Simulation summary

## amorphous phase of In-Ga-Zn-O with 2:1:2 cation stoichiometry, Zn atom (bonded to 4 O; 2.76 Å from the defect) at interstitial H (charge +1; as a hydroxyl; nearest metals In at 2.6 Å, In at 2.7 Å, Zn at 2.7 Å, Zn at 2.8 Å and Zn at 3.0 Å)
HSE06 on r2SCAN geometries results
remark: such values missed their lab check; a learned potential made the glass
⁶⁷Zn C_Q: -24.5 MHz

## lithium (Li) (Im3̄m), r2SCAN-relaxed structure
HSE06 + Boltzmann transport with a constant mean free path results
remark: the same calculation in r2SCAN missed its lab check
1/(e·abs(mean RH)) at 295 K: 4.76 ×10²² cm⁻³
Hall mobility at 295 K normalized to a 1 nm mean free path: 1.36 cm² V⁻¹ s⁻¹

## amorphous phase of In-Ga-Zn-O with 1:2:1 cation stoichiometry, In atom (bonded to 5 O and 1 H; to 5 O without the defect; 1.98 Å from the defect) at interstitial H (charge -1; as H on metal; nearest metals Zn at 1.7 Å, In at 2.0 Å, In at 2.6 Å, Zn at 3.0 Å and Ga at 3.1 Å)
DFT (r2SCAN) results
remark: such values missed their lab check, which had only other elements; a learned potential made the glass; usually not the lowest form at this charge; the sign means little, as η is near 1
quadrupole coupling constant C_Q of ¹¹⁵In: -143 MHz
η (EFG): 0.98

## HfO₂ (monoclinic, (001) orientation) on SiO₂ (amorphous), Hf atom (bonded to 6 O at 1.90 to 2.64 Å; 2.5 Å from the defect's centre; 0.8 Å into the monoclinic HfO2 from the interface) at an O vacancy (charge +1; spin moment 1 μB; 2.6 Å into the monoclinic HfO2 from the interface) in a stack
PBEsol ΔSCF on HSE06 geometries results
remark: atoms' shifts narrowly missed their lab check; one small model of the interface; the mean of any spin-split line; includes a move of the unpaired electrons, which photoemission may not show; the frozen core made Hf's shifts 21% too large in test molecules
defect-induced shift in the Hf 4f binding energy of the same atom: 0.07 eV

## thermal ALD of Rh on Rh(111) from RhH(CO)4, then O2, then H2, doses: 10 Pa for 2 s then 100 Pa for 10 s then 100 Pa for 10 s, with 5 s purges
a mean-field microkinetic model on rev-vdW-DF2 (worse than guessing on published processes) results
remark: this model missed its lab check; the model has no sink for the precursor's carbon, so any that stays limits growth; unlimited, CVD-like growth from an endless supply of gas
net Rh gain per ALD cycle at a substrate temperature of 100 °C: 9.6 atoms/nm²
net Rh gain per ALD cycle at a substrate temperature of 200 °C: 5200 atoms/nm²
net Rh gain per ALD cycle at a substrate temperature of 300 °C: 150000 atoms/nm²
net Rh gain per ALD cycle at a substrate temperature of 400 °C: 140000 atoms/nm²

## SiH₂Cl₂ on Si-terminated C54-TiSi₂(111)
rev-vdW-DF2 results
remark: this method missed its lab check; some starts fell apart, so it may be short-lived
energy of adsorption (negative = exothermic): -0.46 eV
formation energy E_f with respect to gaseous HCl, SiH₄ and H₂: -2.05 eV

## CH₃ on clean Ge(100)-p(2×2) with buckled dimers, molecular adsorption, coverage 0.78 nm⁻²
ωB97M-V//r2SCAN+rVV10 results
remark: the same calculation in r2SCAN+rVV10 missed its lab check
adsorption energy, defined as E(adsorbate/surface) − E(surface) − E(free adsorbate): -2.61 eV

## tetragonal HfO₂:Al,Ta (P42/nmc, 12.5% Al and 12.5% Ta relative to all cations), cell and ions relaxed to zero stress, single Hf₂₄Al₄Ta₄O₆₄ SQS cell
hybrid DFT (HSE06) results
remark: not checked against measurements; the tetragonal cell is distorted, and is tetragonal only on average
min(apc, bpc, cpc): 5.015 Å
intermediate pseudocubic lattice constant: 5.053 Å
long-axis lattice parameter of the pseudocubic cell: 5.237 Å

## a (100) superlattice of rutile TiO2 and GeO2, 2 and 1 cation planes in turn, stress-free, space group Pnnm, the ideal rutile cell's axes
PBEsol on r2SCAN+rVV10 geometries results
remark: not checked against measurements
mean Z*aa(O): -2.62 e
mean O BEC along b: -2.61 e
mean Z*cc(O): -3.29 e

## non-crystalline Ga₂O₃, Ga atom (bonded to 4 O; 3.79 Å from the defect) at an O vacancy (charge +2; the missing O was bonded to 2 Ga; nearest metals Ga at 2.4 Å, Ga at 2.7 Å, Ga at 3.0 Å, Ga at 3.3 Å and Ga at 3.5 Å)
DFT (r2SCAN) results
remark: such values missed their lab check; a learned potential made the glass
⁷¹Ga quadrupolar coupling constant C_Q: 19.8 MHz
η (EFG): 0.84

## an isolated pair of neutral Ga and Br atoms, lowest electronic state found, relative to the separate atoms
scalar-relativistic ωB97M-V results
remark: not checked against measurements
interaction energy ΔE_int at 1.2 Å: 47.53 eV
interaction energy ΔE_int at 1.3 Å: 30.04 eV
interaction energy ΔE_int at 1.4 Å: 18.32 eV
interaction energy ΔE_int at 1.5 Å: 10.43 eV
interaction energy ΔE_int at 1.6 Å: 5.127 eV
interaction energy ΔE_int at 1.8 Å: -0.755 eV

## a-Al₂O₃ with F coverage of 7.2 nm⁻², Cl atom (bonded to B) of intact adsorbed BCl3, areal coverage of 0.90 per square nanometer
HSE06 ΔSCF on r2SCAN+rVV10 geometries results
remark: its lab check passed, but had no case like this; one small patch, and a learned potential made the glass; the surface is metastable, as it has a lower form; partly dissociated, with a bond stretched by over 18%; at best metastable, as a reacted form is lower; a bond of the surface opens
BE(Cl 2p3/2) relative to E_vac of the surface prior to adsorption (single-line experimental calibration): 205.61 eV

## Pt(111) with 8.4 O per nm² on its terrace, etch step *PtO + *O → PtO2(g) (the Pt is an adatom, and takes O from the terrace), 1.07 nm² cell
r2SCAN+rVV10 results
remark: the saddle may be that of another motion
Pt-O separation at the saddle point (bond formed in the reaction): 3.01 Å
Pt–O separation at the saddle point (shortest of 3 bonds broken in the reaction): 1.94 Å
Pt–O separation at the saddle point (longest of 3 bonds broken in the reaction): 2.77 Å
minimum possible magnitude of the TS imaginary frequency: 99 cm-1

## W at the (112̄1)[11̄00] symmetric tilt grain boundary of hcp Ru, solute coverage of one atom per 0.84 nm²
DFT (r2SCAN) results
remark: only its sign was checked against measurements; the host has moments that may be an artifact
ΔW_sep per solute atom (Rice-Wang), solute at the most stable site of either fracture surface, negative for embrittlement: -0.11 eV
change in work of separation per unit area (solute at its most stable site on either fracture surface): -0.02 J/m²

## beta-silicon nitride, boron substituting for silicon neighboring a nitrogen vacancy, most stable geometry for each charge state
DFT (r2SCAN) results
remark: not checked against measurements
relaxation volume in charge state 0: -8.2 Å^3
dE_f/dε for biaxial strain in the (001) plane, tension positive, q = 0: 139 meV/%
strain derivative of the defect formation energy for uniaxial stress along [100] (tensile strain positive), charge state 0, minimum over defect orientations: -39 meV/%
strain derivative of the defect formation energy for uniaxial stress along [100] (tensile strain positive), charge state 0, maximum over defect orientations: 148 meV/%

## polar orthorhombic (Pca21) HfO2 with Lu on 6.25% of the cation sites and Ta on 6.25% of the cation sites, stress-free, one quasi-random Hf28Lu2Ta2O64 cell, single domain, axis 1 the long one and 3 along the polarization as counted from fluorite
DFT (LDA) results
remark: not checked against measurements
piezoelectric coefficient d33: -2.5 pm/V
piezoelectric coefficient d31: -1.6 pm/V
piezoelectric coefficient d32: -1.7 pm/V
piezoelectric coefficient d15: -1.6 pm/V
piezoelectric coefficient d24: 7.7 pm/V
thin-film piezoelectric coefficient d33,f along c, substrate-clamped: -3.67 pm/V